* B1 Cu2 La1 Rh2 (Cmm2, No. 35): r2SCAN meta-GGA ε″ (interband, 3 eV) 14, ε″ (interband, 5 eV) 7.4
* ZrN (P63/mmc): r2SCAN meta-GGA ε″ (interband, 0.5 eV) 6.9, ε″ (interband, 0.75 eV) 6.8, ε″ (interband, 1 eV) 6.5, ε″ (interband, 1.25 eV) 5.5, ε″ (interband, 1.5 eV) 5.1, ε″ (interband, 2 eV) 4.7
* Cu2 Ti1 Zn1 (Fm-3m, No. 225): r2SCAN meta-GGA ε″ (interband, 0.5 eV) 21, ε″ (interband, 0.75 eV) 31, ε″ (interband, 1 eV) 36, ε″ (interband, 1.25 eV) 27, ε″ (interband, 1.5 eV) 21, ε″ (interband, 2 eV) 12
* Ag4 Ga1 Sr1 (Cmmm, No. 65): r2SCAN meta-GGA ε″ (interband, 0.5 eV) 41, ε″ (interband, 0.75 eV) 32, ε″ (interband, 1 eV) 27, ε″ (interband, 1.25 eV) 14, ε″ (interband, 1.5 eV) 11, ε″ (interband, 2 eV) 9.2
* Al1 B8 Nb2 Ta1 (P6/mmm, No. 191): r2SCAN meta-GGA ε″ (interband, 0.5 eV) 64, ε″ (interband, 0.75 eV) 52, ε″ (interband, 1 eV) 37, ε″ (interband, 1.25 eV) 33, ε″ (interband, 1.5 eV) 28, ε″ (interband, 2 eV) 21
* Ca1 Cu5 In1 (I-4m2, No. 119): r2SCAN meta-GGA ε″ (interband, 0.5 eV) 107, ε″ (interband, 0.75 eV) 60, ε″ (interband, 1 eV) 37, ε″ (interband, 1.25 eV) 36, ε″ (interband, 1.5 eV) 22, ε″ (interband, 2 eV) 8.6
* Zr2Au (C2/m): r2SCAN meta-GGA ε″ (interband, 0.5 eV) 65, ε″ (interband, 0.75 eV) 46, ε″ (interband, 1 eV) 39, ε″ (interband, 1.25 eV) 34, ε″ (interband, 1.5 eV) 29, ε″ (interband, 2 eV) 23
* Co1 Cu1 Y2 (Amm2, No. 38): r2SCAN meta-GGA ε″ (interband, 3 eV) 9.2, ε″ (interband, 5 eV) 6.0